{"compound": "Co3Ir", "space_group": "Pm-3m, No. 221", "method": "DFT-r2SCAN", "states at the Fermi level [per eV per atom]": 0.80}
{"compound": "NiPtIn4", "space_group": "P4/mmm, No. 123", "method": "DFT-r2SCAN", "states at the Fermi level [per eV per atom]": 0.40}
{"compound": "CaMgAu2Sb2", "space_group": "Pm, No. 6", "method": "DFT-r2SCAN", "states at the Fermi level [per eV per atom]": 0.054}
{"compound": "Ti3Cu2Zn3", "space_group": "Immm, No. 71", "method": "DFT-r2SCAN", "states at the Fermi level [per eV per atom]": 0.55}
{"compound": "Hf2ZrAl", "space_group": "P4/mmm, No. 123", "method": "DFT-r2SCAN", "states at the Fermi level [per eV per atom]": 0.77}
{"compound": "Y2Ir2ZnAl", "space_group": "Ibam, No. 72", "method": "DFT-r2SCAN", "states at the Fermi level [per eV per atom]": 0.55}
{"compound": "Ba2Mg12Al7", "space_group": "P-3, No. 147", "method": "DFT-r2SCAN", "states at the Fermi level [per eV per atom]": 0.46}
{"compound": "Y2Hf4Al3C3", "space_group": "C2/c, No. 15", "method": "DFT-r2SCAN", "states at the Fermi level [per eV per atom]": 0.32}
{"compound": "Hf3Pd12Ag", "space_group": "P4/mmm, No. 123", "method": "DFT-r2SCAN", "states at the Fermi level [per eV per atom]": 0.28}
{"compound": "SmPd3S4", "space_group": "Pm-3n, No. 223", "method": "DFT-r2SCAN", "states at the Fermi level [per eV per atom]": 0.43}
{"compound": "Nb4SiB", "space_group": "P4/mcc, No. 124", "method": "DFT-r2SCAN", "states at the Fermi level [per eV per atom]": 0.44}
{"compound": "HoMn2", "space_group": "Fd-3m, No. 227", "method": "DFT-r2SCAN", "states at the Fermi level [per eV per atom]": 0.65}
{"compound": "Sc6PdPt5", "space_group": "Cmmm", "method": "DFT-r2SCAN", "states at the Fermi level [per eV per atom]": 0.55}
{"compound": "Mn4GaGe3", "space_group": "R3, No. 146", "method": "DFT-r2SCAN", "states at the Fermi level [per eV per atom]": 0.56}
{"compound": "YCo2Ga", "space_group": "R-3m, No. 166", "method": "DFT-r2SCAN", "states at the Fermi level [per eV per atom]": 0.50}
{"compound": "Hf2V3Mn", "space_group": "R-3m, No. 166", "method": "DFT-r2SCAN", "states at the Fermi level [per eV per atom]": 0.87}
{"compound": "SrNiSnAs", "space_group": "Cmcm, No. 63", "method": "DFT-r2SCAN", "states at the Fermi level [per eV per atom]": 0.51}
{"compound": "Ca2MgSn5", "space_group": "Pbam, No. 55", "method": "DFT-r2SCAN", "states at the Fermi level [per eV per atom]": 0.42}
{"compound": "Fe3RhPt4", "space_group": "Pmma, No. 51", "method": "DFT-r2SCAN", "states at the Fermi level [per eV per atom]": 0.61}
{"compound": "Y6C2Se2S", "space_group": "C2/m, No. 12", "method": "DFT-r2SCAN", "states at the Fermi level [per eV per atom]": 0.30}
{"compound": "SrY8", "space_group": "Fmmm, No. 69", "method": "DFT-r2SCAN", "states at the Fermi level [per eV per atom]": 1.06}
{"compound": "AuZn5Ga2", "space_group": "Cm, No. 8", "method": "DFT-r2SCAN", "states at the Fermi level [per eV per atom]": 0.27}
{"compound": "PdAgAu", "space_group": "C2/m, No. 12", "method": "DFT-r2SCAN", "states at the Fermi level [per eV per atom]": 0.30}
{"compound": "Nb7V", "space_group": "I4/mmm, No. 139", "method": "DFT-r2SCAN", "states at the Fermi level [per eV per atom]": 1.25}
{"compound": "Ni2AsSe3", "space_group": "P-3m1, No. 164", "method": "r2SCAN+rVV10", "states at the Fermi level [per eV per atom]": 0.49}
{"compound": "V3W3Cr", "space_group": "P-1, No. 2", "method": "DFT-r2SCAN", "states at the Fermi level [per eV per atom]": 0.69}
{"compound": "Ni3Rh2Te8", "space_group": "C2/m", "method": "DFT-r2SCAN", "states at the Fermi level [per eV per atom]": 0.53}
{"compound": "PuRhAsH", "space_group": "P4/nmm, No. 129", "method": "DFT-r2SCAN", "states at the Fermi level [per eV per atom]": 0.53}
{"compound": "MgTi4InC2", "space_group": "P-6m2, No. 187", "method": "DFT-r2SCAN", "states at the Fermi level [per eV per atom]": 0.45}
{"compound": "Mg5Rh6Al", "space_group": "Immm", "method": "DFT-r2SCAN", "states at the Fermi level [per eV per atom]": 0.41}
{"compound": "BaLaAg2", "space_group": "P21/m, No. 11", "method": "DFT-r2SCAN", "states at the Fermi level [per eV per atom]": 0.92}
{"compound": "Y3Sc5S8", "space_group": "R-3m, No. 166", "method": "DFT-r2SCAN", "states at the Fermi level [per eV per atom]": 0.53}